Calculated properties

1. unsupported 6-cation-layer ZrO2 (-111) slab cleaved from the monoclinic P21/c phase, with 2 H2O taken up on each face, doped with 1 Ge for Zr per 44 Å² cell, dopants in the middle layers: r2SCAN+rVV10 (remark: not checked against measurements; sensitive to the arrangement of H; the k-mesh can miss a band edge) IP (average of both sides) 6.54 eV, electron affinity χ (two-surface average) 2.50 eV, computed energy gap (counting any surface states) 4.04 eV